{"formula": "amorphous SiO2 with 4.1 OH/nm²", "case": "reaction Mo(CO)6 → Mo(CO)5* + CO at a full inhibitor layer of butylphosphonic acid (bound by BuPO3H2 + OH* → PC4H10O3* + H2O; 3.4 per nm²), less one molecule per cell,, 1.45 nm² supercell, gas pressure 10 Pa", "xc": "transition-state theory on rev-vdW-DF2//r2SCAN+rVV10", "remark": "not checked against measurements; from a constrained structure, not a true saddle; one patch of a glass that a learned potential made; the slab has a lower form; with estimated vibrations", "log10 of the net rate per site in s⁻¹ at 150 °C, for this reaction in the absence of competing ones": -22.1, "log10 of the net rate per site in s⁻¹ at 250 °C, for this reaction in the absence of competing ones": -17.9, "log10 of the net rate per site in s⁻¹ at 350 °C, for this reaction in the absence of competing ones": -15.1}
{"formula": "amorphous HfO2 with 6.7 OH/nm²", "case": "reaction [C4H9S]* + HfCp(NMe2)3 → NMe2* + [C4H9S]Hf(C5H5)(NMe2)2 (HfCp(NMe2)3 = (cyclopentadienyl)tris(dimethylamido)hafnium) at a full inhibitor layer of butanethiol (bound by BuSH + OH* → C4H9S* + H2O; 3.3 per nm²), less one molecule per cell,, 1.19 nm² supercell, gas pressure 10 Pa", "xc": "transition-state theory on r2SCAN+rVV10", "remark": "not checked against measurements; from a constrained structure, not a true saddle; in the adsorbed product the ligand only bridges to the surface; one patch of a glass that a learned potential made; the constraint may raise the top; the products lie above the transition state; the separated products may be too high; with estimated vibrations", "log10 of the net rate per site in s⁻¹ at 150 °C, for this reaction in the absence of competing ones": -12.6, "log10 of the net rate per site in s⁻¹ at 250 °C, for this reaction in the absence of competing ones": -10.0, "log10 of the net rate per site in s⁻¹ at 350 °C, for this reaction in the absence of competing ones": -8.5}
{"formula": "pristine Ru(0001)", "case": "reaction HfCpCl3 → Hf(C5H5)Cl2* + Cl* (HfCpCl3 = trichloro(cyclopentadienyl)hafnium) at a full inhibitor layer of (dimethylamino)trimethylsilane (bound by SiMe3(NMe2) → SiC5H14N* + ½ H2; 1.9 per nm²), less one molecule per cell,, 1.57 nm² supercell, gas pressure 10 Pa", "xc": "transition-state theory on rev-vdW-DF2//r2SCAN+rVV10", "remark": "not checked against measurements; an unconfirmed saddle; the product can fall back, so it assumes a further step that takes 1 s; with estimated vibrations", "log10 of the net rate per site in s⁻¹ at 150 °C, for this reaction in the absence of competing ones": 0.2, "log10 of the net rate per site in s⁻¹ at 250 °C, for this reaction in the absence of competing ones": 0.3, "log10 of the net rate per site in s⁻¹ at 350 °C, for this reaction in the absence of competing ones": 0.3}
{"formula": "amorphous Al2O3 with 7.2 OH per nm²", "case": "reaction Mo(CO)6 → Mo(CO)5* + CO at a full inhibitor layer of bis(dimethylamino)dimethylsilane (bound by SiMe2(NMe2)2 + H* → SiC4H12N* + C2H7N; 1.8 per nm²), less one molecule per cell,, 1.11 nm² cell, gas at 10 Pa", "xc": "transition-state theory on HSE06-D3(BJ)//r2SCAN+rVV10", "remark": "not checked against measurements; an unconfirmed saddle; one patch of a glass that a learned potential made; the slab has a lower form; with estimated vibrations", "log10 of the net rate per site in s⁻¹ at 150 °C, for this reaction in the absence of competing ones": -4.8, "log10 of the net rate per site in s⁻¹ at 250 °C, for this reaction in the absence of competing ones": -4.0, "log10 of the net rate per site in s⁻¹ at 350 °C, for this reaction in the absence of competing ones": -3.4}
{"formula": "amorphous Si3N4 surface with 4.3 NH2 nm⁻² and 4.3 NH nm⁻²", "case": "reaction [C5H7O2]* + Mo(PhEt)2 → [C5H7O2]Mo(PhEt)* + PhEt (Mo(PhEt)2 = bis(ethylbenzene)molybdenum) at a full inhibitor layer of acetylacetone (enol) (bound by Hacac + NH2* → C5H7O2* + NH3; 3.4 per nm²), 1.16 nm² supercell, gas pressure 10 Pa", "xc": "transition-state theory on HSE06-D3(BJ)//r2SCAN+rVV10", "remark": "not checked against measurements; from a constrained structure, not a true saddle; its edge-sharing tetrahedra may be unusually reactive; one patch of a glass that a learned potential made; the products lie above the transition state; the slab has a lower form; with estimated vibrations", "log10 of the net rate per site in s⁻¹ at 150 °C, for this reaction in the absence of competing ones": -19.3, "log10 of the net rate per site in s⁻¹ at 250 °C, for this reaction in the absence of competing ones": -16.2, "log10 of the net rate per site in s⁻¹ at 350 °C, for this reaction in the absence of competing ones": -14.0}
{"formula": "clean TiN(100) surface", "case": "reaction [C4H9S]* + MoCp2H2 → H* + [C4H9S]MoH(C5H5)2 (MoCp2H2 = bis(cyclopentadienyl)dihydridomolybdenum) at a full inhibitor layer of butanethiol (bound by BuSH → C4H9S* + ½ H2; 5.6 per nm²), less one molecule per cell,, 1.78 nm² supercell, gas pressure 10 Pa", "xc": "transition-state theory on rev-vdW-DF2//r2SCAN+rVV10", "remark": "not checked against measurements; a higher saddle may lie on the way; from a constrained structure, not a true saddle; other bonds change too; the reference layer relaxed to a lower form; with estimated vibrations", "log10 of the net rate per site in s⁻¹ at 150 °C, for this reaction in the absence of competing ones": -29.4, "log10 of the net rate per site in s⁻¹ at 250 °C, for this reaction in the absence of competing ones": -23.9, "log10 of the net rate per site in s⁻¹ at 350 °C, for this reaction in the absence of competing ones": -20.2}